Computed values

gas-phase ion-pair formation e⁻ + InMe2(NH2) → InMe(NH2)⁺ + CH3⁻ + e⁻ by PBE0-D3(BJ)//ωB97X-D3(BJ) (remark: not checked against measurements) => 0 K thermochemical limit for the reaction 8.91 eV
gas-phase dissociative ionization e⁻ + In(allyl)Me → InMe + allyl⁺ + 2 e⁻ by r²SCAN-D4//ωB97X-D3(BJ) (remark: not checked against measurements) => 0 K thermochemical limit for the reaction 8.82 eV
gas-phase ion-pair formation e⁻ + GeCl3(NEt2) → GeCl3⁻ + NEt2⁺ (rearranged) + e⁻ by r²SCAN-D4//ωB97X-D3(BJ) (remark: not checked against measurements) => 0 K thermochemical limit for the reaction 4.26 eV
dissociative electron ionisation of an isolated ReO$_3$(OH) molecule into ReO$_3$⁺, neutral OH and 2 outgoing electrons by ωB97M-V//ωB97X-D3(BJ) (remark: not checked against measurements) => 0 K thermochemical limit for the reaction 15.25 eV
the gas-phase dissociative ionization e⁻ + Mo(NtBu)2(NMe2)2 → Mo(NtBu)2(NMe2) + NMe2⁺ + 2 e⁻ by r²SCAN-D4//ωB97X-D3(BJ) (remark: not checked against measurements; a ground state's spin is unsure; the ion is taken intact, though it has a lower isomer) => 0 K thermochemical limit for the reaction 11.67 eV
dissociative electron capture by V(NH$_2$)$_3$ in the gas phase giving V(NH$_2$)$_2$ + NH$_2$⁻ by ωB97M-V//ωB97X-D3(BJ) (remark: not checked against measurements) => 0 K thermochemical limit for the reaction 2.73 eV
dissociative electron capture by SiF$_2$(NH$_2$)$_2$ in the gas phase giving SiF$_2$(NH$_2$) + NH$_2$⁻ by CCSD(T)//ωB97X-D3(BJ) (remark: not checked against measurements) => 0 K thermochemical limit for the reaction 4.34 eV
formation of the Co(CO)⁺/SiH$_3$⁻ ion pair in electron collisions with free Co(SiH$_3$)(CO) molecules by r²SCAN-D4//ωB97X-D3(BJ) (remark: not checked against measurements) => 0 K thermochemical limit for the reaction 8.53 eV
the gas-phase ion-pair formation e⁻ + TiCl3(StBu) → TiCl2(StBu)⁺ + Cl⁻ + e⁻ by B2GP-PLYP-D3(BJ)//ωB97X-D3(BJ) (remark: not checked against measurements) => 0 K thermochemical limit for the reaction 7.86 eV
appearance of F⁺ from gaseous CF$_3$COOH under electron impact (co-products: CF$_2$C(O)OH + 2 e⁻), parent molecule: trifluoroacetic acid by r²SCAN-D4//ωB97X-D3(BJ) => 0 K thermochemical limit for the reaction 22.34 eV
e + ZnH(OH) → H + Zn(OH)+ + 2e (dissociative ionization, gas phase) by r²SCAN-D4//ωB97X-D3(BJ) (remark: not checked against measurements) => 0 K thermochemical limit for the reaction 12.26 eV
polar dissociation of an isolated ReH$_2$ molecule to ReH⁺ and H⁻ by electron impact by r²SCAN-D4//ωB97X-D3(BJ) (remark: not checked against measurements; a ground state's spin is unsure) => 0 K thermochemical limit for the reaction 9.37 eV
gas-phase ion-pair formation e⁻ + Cu(nacnac)(NH3) → Cu(NH3)⁺ + nacnac⁻ + e⁻, nacnac: N,N'-dimethyl-2,4-pentanediiminato by B2GP-PLYP-D3(BJ)//ωB97X-D3(BJ) (remark: not checked against measurements) => 0 K thermochemical limit for the reaction 7.95 eV
e + TeOBr → O + TeBr+ + 2e (dissociative ionization, gas phase) by r²SCAN-D4//ωB97X-D3(BJ) (remark: not checked against measurements) => 0 K thermochemical limit for the reaction 12.39 eV
the gas-phase dissociative ionization e⁻ + Nb(OH)4 → Nb(OH)3 + OH⁺ + 2 e⁻ by CCSD(T)//ωB97X-D3(BJ) (remark: not checked against measurements; a ground state's spin is unsure) => 0 K thermochemical limit for the reaction 17.33 eV
Se⁻ + I channel of DEA to gaseous SeI by B2GP-PLYP-D3(BJ)//ωB97X-D3(BJ) (remark: not checked against measurements) => 0 K thermochemical limit for the reaction 0.00 eV